Q: What does HSE06 give for a $\mathrm{Ti_{Al}}$ center in wurtzite AlN (space group P6$_{3}$mc) (charge 0, spin 1/2, about Cs symmetry, nucleus: N with 3 Al at 1.86 to 1.88 Å and 1 Ti at 2.00 Å, 2.0 Å from the atom with the most spin, mean of 2 alike)?
A: The a$_{iso}$(¹⁴N) is -2.47 MHz, the dipolar hyperfine coupling T of ¹⁴N (A∥ = A$_{iso}$ + 2T) is 1.06 MHz, the ¹⁴N NQCC is -0.60 MHz, the quadrupolar asymmetry parameter η$_{Q}$ is 0.80, the ∫(ρ↑ − ρ↓) dV over the atom's Voronoi cell is 0.020 electrons and the s contribution to the site's PAW-sphere spin magnetisation is -0.001 electrons.